Simulation summary

We ran r2SCAN+rVV10 on one NH3 molecule in borosilicate glass (Si30B8O72 model, Si:B = 15:4) (at the minimum-energy site of one simulation cell, centre 2.09 Å from the closest atom of the guest-free glass, closest contact N···B = 1.65 Å) (remark: not checked against measurements; the glass is a bond-switching model) and found that its solution energy (from the free gas, negative if bound) is -1.07 eV and its zero-point correction to the solution energy is 0.18 eV. We ran r2SCAN meta-GGA on Cu at the Ni position (CuNi) in Ni3Si [Pm-3m, cubic] (remark: not checked against measurements) and found that its solution energy (against bulk Cu and bulk Ni) is 0.41 eV. When Fe at the Si position (FeSi) in CoSi2 [Fm-3m, cubic] is calculated with RPBE on r2SCAN geometries (remark: not checked against measurements), the solution energy (against bulk Fe and bulk Si) is 0.82 eV. We ran optB86b-vdW on r2SCAN geometries on Mn at the Al position (MnAl) in AlIr [Pm-3m, cubic] (remark: not checked against measurements) and found that its solution energy (against bulk Mn and bulk Al) is 1.13 eV.